{"formula": "reaction Al(dmap)Cl2* → Al(dmap)Cl* + Cl* on Al/Ni-terminated NiAl(110)", "case": "dmap: 1-dimethylamino-2-propoxide", "xc": "RPBE//rev-vdW-DF2", "remark": "this method puts whole depositions too far uphill; an adsorbate has partly split", "Δ_rE for separately adsorbed species [eV]": 0.19}
{"formula": "amorphous SiBCN with 8 at.% H (Si28B24N54C8H10 model)", "case": "reaction Si-N + NH3 → Si-NH2 + H-N of one molecule with one Si-N bond, 3-bond average, typical sites", "xc": "PBE0-D3(BJ) on r²SCAN+rVV10 geometries", "remark": "the same calculation in r2SCAN+rVV10 missed its lab check on reaction energies; the glass is a bond-switching model; this glass's gap and easiest reactions may be those of defects; many such bonds gave no path; at some sites the attacked bond doesn't fully break; at some sites the search may have missed a lower form", "energy change on reaction, starting from the free gas and the gas-free glass (negative when favoured) [eV]": 2.47}
{"formula": "a-Al2O3 with a surface OH coverage of 7.2 per nm²", "case": "reaction [C2H5S]* + MoCl5 → Cl* + [C2H5S]MoCl4 at a full inhibitor layer of ethanethiol (bound by EtSH + OH* → C2H5S* + H2O; 4.5 per nm²), supercell area of 1.11 nm²", "xc": "optB88-vdW//r²SCAN+rVV10", "remark": "not checked against measurements; one patch of a glass that a learned potential made; the slab has a lower form", "ΔE_rxn (separated reactants → adsorbed products) [eV]": -1.22, "ΔE_r for non-interacting reactants going to non-interacting products [eV]": -0.64}
{"formula": "reaction N2H4* + Br* → NH2NH* + HBr* on Mo(110) precovered with 5.3 Br per nm²", "case": "A = 1.12 nm²", "xc": "RPBE//rev-vdW-DF2", "remark": "not checked against measurements; the layer rearranges into a higher form than its reference, and a lower one may exist", "Δ_rE for separately adsorbed species [eV]": 1.01}
{"formula": "the reaction CH3C(O)2CHC(CH3)O* → CH3C(CH)O* + CH3C(O)O* on Cu(111)", "xc": "optB88-vdW//rev-vdW-DF2", "remark": "not checked against measurements", "Δ_rE for separately adsorbed species [eV]": -0.73}
{"formula": "elementary step Ru(cyclo[CCH2CH2CHCHCH2CH2CH])(CO)3(ads) → Ru(CO)3(ads) + cyclo[CCH2CH2CHCHCH2CH2CH](ads) on the Ru(0001) surface", "xc": "rev-vdW-DF2", "remark": "this method puts whole depositions too far uphill; a ligand is bound by another atom than usual", "Δ_rE for separately adsorbed species [eV]": -0.38}
{"formula": "reaction CCHC* → CHC* + C* on Si-terminated HfSi(210) (axes b < c < a)", "xc": "r²SCAN+rVV10//rev-vdW-DF2", "remark": "not checked against measurements; the surface itself rearranges", "Δ_rE for separately adsorbed species [eV]": 1.14}
{"formula": "dimer-reconstructed Si(100)-(2×1) surface with each dimer atom capped by one H", "case": "etch step (*Si)2(*SiH)SiH + H(g) → (*Si)2SiH2 + *SiH• (H• breaking the Si-Si dimer bond), cell area 1.18 nm²", "xc": "r²SCAN+rVV10", "remark": "not checked against measurements", "product energy with respect to the separated reactants [eV]": -1.31}
{"formula": "SiN(CH3)2(ads) → N(CH3)2(ads) + Si(ads) on Si-terminated TaSi2(10-12)", "xc": "r²SCAN+rVV10//rev-vdW-DF2", "remark": "not checked against measurements", "Δ_rE for separately adsorbed species [eV]": -0.21}
{"formula": "porous organosilicate glass (SiCOH) with two methyl groups to three Si (modelled as Si27C18O45H54)", "case": "reaction Si-CH3 + H2O → Si-OH + CH4 of one molecule with one Si-CH3 bond, at one 1.84 Å bond picked for a low transition state, with the attacked Si bonded to 3 O and 1 C, and the leaving C to 3 H and 1 Si at angles of 110°, 111° and 111° to the bond", "xc": "r²SCAN+rVV10", "remark": "this method missed its lab check on reaction energies; the glass is a bond-switching model; includes a lasting rearrangement of the glass", "reaction energy E_rxn (w.r.t. the isolated molecule and bare glass, by-product outgassed, negative if downhill) [eV]": -1.18}
{"formula": "a-SiO2 with a surface OH coverage of 4.1 per nm²", "case": "reaction O-H* + Si2H6 → O-SiH2(SiH3)* + H2, supercell area of 1.45 nm²", "xc": "r²SCAN+rVV10", "remark": "not checked against measurements; one patch of a glass that a learned potential made; the slab has a lower form", "ΔE_rxn (separated reactants → adsorbed products) [eV]": -1.02, "ΔE_r for non-interacting reactants going to non-interacting products [eV]": -0.98, "by-product desorption energy [eV]": 0.04}
{"formula": "hydroxylated (0001) surface of hexagonal La2O3 with 10.0 OH groups per nm²", "case": "reaction BuSH → SBu* + H* (by S-H scission; BuSH = butanethiol), supercell area of 1.20 nm²", "xc": "rev-vdW-DF2//r²SCAN+rVV10", "remark": "not checked against measurements; the slab has a lower form; the surface has many forms, and lower ones may exist", "ΔE_rxn (separated reactants → adsorbed products) [eV]": -1.10}
{"formula": "O loss from HCO* to give CH* and O* on the N-terminated (10-11) facet of epsilon-TaN", "xc": "r²SCAN+rVV10//rev-vdW-DF2", "remark": "not checked against measurements", "Δ_rE for separately adsorbed species [eV]": -1.52}
{"formula": "Al(CH3)I2* fragmentation step giving AlI2* + CH3* on a θ-CuAl2(001) slab terminated by Al", "xc": "rev-vdW-DF2", "remark": "this method puts whole depositions too far uphill", "Δ_rE for separately adsorbed species [eV]": 0.13}
{"formula": "the reaction AlCl3I* → AlCl2I* + Cl* on Al-terminated Al3Ta(110)", "xc": "optB88-vdW//rev-vdW-DF2", "remark": "this method puts whole depositions too far uphill", "Δ_rE for separately adsorbed species [eV]": -0.73}
{"formula": "clean (110) facet of W", "case": "reaction C2H5S* → C2H4 + SH* at a full inhibitor layer of ethanethiol (bound by EtSH → C2H5S* + ½ H2; 6.1 per nm²), supercell area of 1.48 nm²", "xc": "optB88-vdW//r²SCAN+rVV10", "remark": "r2SCAN+rVV10 missed its lab check on layers' densities and losses", "ΔE_r (gaseous product desorbed) [eV]": 1.32}
{"formula": "otherwise H-passivated 4H-SiC(000-1) surface with bilayer-high steps", "case": "reaction PH2* → PH* + H* (decomposition of an adsorbed fragment; the group's H moves to a surface Si atom that is two bonds from its site) at two neighbouring atoms of a step's edge (Si-PH2 and bare Si), surface supercell of 2.62 nm²", "xc": "r²SCAN+rVV10", "remark": "not checked against measurements", "energy of the products relative to the reactants [eV]": -0.29}
{"formula": "hydroxylated monoclinic ZrO2(-111) with 4.5 bridging OH nm⁻²", "case": "reaction O-[C3H9Si]* + Hf(NMe2)4 → O-Hf(NMe2)3* + [C3H9Si]NMe2 (Hf(NMe2)4 = tetrakis(dimethylamido)hafnium) at a full inhibitor layer of (dimethylamino)trimethylsilane (bound by SiMe3(NMe2) + H* → SiC3H9* + C2H7N; 3.0 per nm²), less one molecule per cell,, supercell area of 1.33 nm²", "xc": "optB88-vdW//r²SCAN+rVV10", "remark": "not checked against measurements", "ΔE_rxn (separated reactants → adsorbed products) [eV]": -0.12}
{"formula": "SiHI* ⟶ SiI* + H* at the Si-terminated (011) facet of IrSi (lattice constants b < a < c)", "xc": "RPBE//rev-vdW-DF2", "remark": "not checked against measurements; an adsorbate has partly split", "Δ_rE for separately adsorbed species [eV]": 0.21}
{"formula": "reaction Al(CH2CHCH2)(N(CH3)2)* → Al(N(CH3)2)* + CH2CHCH2* on Al/Rh-terminated RhAl(110)", "xc": "rev-vdW-DF2", "remark": "this method puts whole depositions too far uphill", "Δ_rE for separately adsorbed species [eV]": -0.20}
{"formula": "the reaction acac* → CH3CCHC(CH3)O* + O* on Al/Sc-terminated Al3Sc(111)", "case": "acac: acetylacetonate", "xc": "RPBE//rev-vdW-DF2", "remark": "not checked against measurements", "Δ_rE for separately adsorbed species [eV]": -1.32}
{"formula": "TiN(100) (clean surface)", "case": "reaction [C4H9S]* + MoOCl4 → Cl* + [C4H9S]MoOCl3 at a full inhibitor layer of butanethiol (bound by BuSH → C4H9S* + ½ H2; 5.6 per nm²), supercell area of 1.78 nm²", "xc": "r²SCAN+rVV10", "remark": "not checked against measurements; other bonds change too; the reference layer relaxed to a lower form", "ΔE_r for non-interacting reactants going to non-interacting products [eV]": 1.24}
{"formula": "fluorinated monoclinic HfO2(-111), with 18.3 F per nm²", "case": "etch step *HfF5 + HCl(g) → *HfF5-Cl + H (on 1 F) (HCl splitting its H-Cl bond), 1.31 nm² cell", "xc": "r²SCAN+rVV10", "remark": "not checked against measurements; other bonds change too; the product isn't quite the equation's; the surface is metastable, as it has a lower form", "product energy with respect to the separated reactants [eV]": -0.10}
{"formula": "surface decomposition of HCN* to CN* + H* on the Al termination of RuAl(100)", "xc": "optB88-vdW//rev-vdW-DF2", "remark": "not checked against measurements", "Δ_rE for separately adsorbed species [eV]": -0.02}
{"formula": "clean silicon (001) surface with a 2×1 reconstruction", "case": "reaction NH3(g) → NH2* + H* (dissociative adsorption) at the two atoms of one dimer (bare Ge and bare Ge), surface supercell of 2.36 nm²", "xc": "rev-vdW-DF2//r²SCAN+rVV10", "remark": "not checked against measurements", "E_rxn (product vs. separated reactants) [eV]": -0.76}
{"formula": "amorphous SiOC (9 at.% C, no H, modeled as Si42C10O64)", "case": "reaction Si-C + H2O → Si-OH + H-C of one molecule with one Si-C bond, local environment of one typical 1.87 Å bond: 2 O and 2 C around the attacked Si, 4 Si around the leaving C, whose remaining bonds make 101°, 105° and 127° with that bond", "xc": "r²SCAN+rVV10", "remark": "this method missed its lab check on reaction energies; the glass is a bond-switching model", "energy change on reaction, starting from the free gas and the gas-free glass (negative when favoured) [eV]": 1.31}
{"formula": "reaction Ir(EtCp)(chd)* + O* → Ir(EtCp)* + cyclo[CH(O)CHCH2CH2CHCH]* on Ir(211)", "case": "chd: 1,3-cyclohexadiene", "xc": "optB88-vdW//rev-vdW-DF2", "remark": "this method puts whole depositions too far uphill", "Δ_rE for separately adsorbed species [eV]": -0.04}
{"formula": "elementary step CH3NHCH2C* + * → CH3NHCHC* + H* on Ni(111)", "xc": "optB88-vdW//rev-vdW-DF2", "remark": "not checked against measurements", "Δ_rE for separately adsorbed species [eV]": -0.10}
{"formula": "surface decomposition of CH3C* to CH2C* + H* on the Si termination of Mo5Si3(110)", "xc": "RPBE//rev-vdW-DF2", "remark": "not checked against measurements", "Δ_rE for separately adsorbed species [eV]": 0.09}
{"formula": "dissociation of adsorbed RhF into adsorbed Rh and adsorbed F on Si-terminated RhSi(011) with the MnP structure (b < a < c setting)", "xc": "RPBE//rev-vdW-DF2", "remark": "this method puts whole depositions too far uphill; a bond is so stretched that an adsorbate may be little more than its pieces", "Δ_rE for separately adsorbed species [eV]": -0.67}
{"formula": "bond scission in Mo(NH2)(CO)2* to give Mo(NH2)(CO)* and CO* on a β-Mo2N(001) slab terminated by Mo and N atoms", "xc": "RPBE//rev-vdW-DF2", "remark": "this method puts whole depositions too far uphill; the surface itself rearranges", "Δ_rE for separately adsorbed species [eV]": 0.55}
{"formula": "reaction iPr-amd* → CH3CH(CH3)NC(CH3)NC(CH3)CH3* + H* on Ni-terminated δ-Ni2Si(100) (axes b < a < c)", "case": "iPr-amd: N,N'-diisopropylacetamidinate", "xc": "RPBE//rev-vdW-DF2", "remark": "not checked against measurements", "Δ_rE for separately adsorbed species [eV]": 0.17}